Computed values

crystal  space group  system  functional  result
Cr2Hf4CN  P-3m1  -  PW91  D(E) averaged from about 0.2 eV below to about 0.2 eV above E_F 0.638 states/eV per atom; spin polarization P close to the Fermi level 0.11 %; maximum spin magnetic moment on a single atom 2.383 Bohr magnetons
CsCl-type MnNi  -  +2% biaxial strain in the (001) plane  PBE  D(E) averaged from about 0.2 eV below to about 0.2 eV above E_F 0.675 states/eV per atom; average band velocity magnitude at E_F 3.936 10⁵ m/s; spin polarization P close to the Fermi level -51.98 %; maximum spin magnetic moment on a single atom 3.566 Bohr magnetons; mean in-plane normal stress in the tension-positive convention 2.099 GPa